| Formula | Space group | System | Functional | Work function [eV] |
|---|---|---|---|---|
| TiZr2N | Immm, no. 71 | (0 0 1) surface plane | r2SCAN meta-GGA | 3.21 |
| InRu5U2 | Pbam, no. 55 | (0 3 1) surface plane | r2SCAN meta-GGA | 3.83 |
| In2BiTe | R-3m | (10-14) surface | r2SCAN meta-GGA | 4.32 |
| Zr2Si | I4/mcm, no. 140 | (1 1 2) surface plane | r2SCAN+rVV10 | 3.37 |
| ZrWMo | Imma | (103) surface | r2SCAN meta-GGA | 3.87 |
| Co2Fe8Si | C2/m, no. 12 | (6 0 1) surface plane | r2SCAN meta-GGA | 4.81 |
| Mn2YSi2 | I4/mmm, no. 139 | (1 1 6) surface plane | r2SCAN meta-GGA | 3.73 |
| Ti3S | Cmcm, no. 63 | (1 3 0) surface plane | r2SCAN meta-GGA | 3.82 |
| Ca2Ga3 | Immm | (211) surface | r2SCAN meta-GGA | 3.17 |
| Sc4BiTe3 | I4/mmm, no. 139 | (1 0 0) surface plane | r2SCAN+rVV10 | 3.27 |
| Al4Gd | Imma, no. 74 | (1 2 1) surface plane | r2SCAN meta-GGA | 4.04 |
| BaIrAs | P213 | (110) surface | r2SCAN+rVV10 | 2.22 |
| Fe3Pt4Ga | P4/mmm | (113) surface | r2SCAN meta-GGA | 4.64 |
| LaScCu2Si2 | P-3m1 | (10-12) surface | r2SCAN meta-GGA | 3.60 |
| GaY6S4 | Cmcm, no. 63 | (1 3 0) surface plane | r2SCAN+rVV10 | 2.91 |
| Ni2Sr3O6 | I4/mmm, no. 139 | (1 0 1) surface plane | r2SCAN meta-GGA | 4.49 |
| V6GeSi | Pm-3, no. 200 | (1 1 1) surface plane | r2SCAN meta-GGA | 4.05 |
| Al3Th2Si4 | Cmce, no. 64 | (0 1 0) surface plane | r2SCAN meta-GGA | 4.14 |
| Ti3Ge2 | P4/mbm, no. 127 | (2 1 1) surface plane | DFT (PBEsol) | 4.13 |
| D019 Ir3Mo | - | (10-10) surface plane | r2SCAN meta-GGA | 5.19 |
| Zr5Te4 | I4/m | (120) surface | r2SCAN meta-GGA | 3.53 |
| cubic Laves phase Pd2Sr | Fd-3m, no. 227 | (3 3 1) surface plane | r2SCAN meta-GGA | 2.94 |
| CrTa2B2 | P4/mbm, no. 127 | (2 0 1) surface plane, spin polarization neglected | r2SCAN+rVV10 | 4.67 |
| Mn11Si8 | Pnma, no. 62 | (1 0 0) surface plane | r2SCAN meta-GGA | 4.75 |
| InIrO4 | P2/c | (11-1) surface | r2SCAN meta-GGA | 5.75 |
| Zr5CuBi3 | P63/mcm | (0001) surface | r2SCAN+rVV10 | 3.40 |
| SnCu2Te2Se | Imm2, no. 44 | (1 0 0) surface plane | r2SCAN+rVV10 | 5.17 |
| CuBiOTe | P4/nmm, no. 129 | (1 0 2) surface plane | r2SCAN meta-GGA | 4.02 |
| Ga9Ni2Gd3 | Immm, no. 71 | (0 0 1) surface plane | r2SCAN meta-GGA | 3.53 |
| Li3Ag3Sn | P63/m | (0001) surface | r2SCAN+rVV10 | 3.92 |
| Zn6Ru | Fm-3m, no. 225 | (1 1 1) surface plane | r2SCAN meta-GGA | 3.87 |
| SnTi3C2 MAX phase | - | (10-10) surface plane | r2SCAN meta-GGA | 3.90 |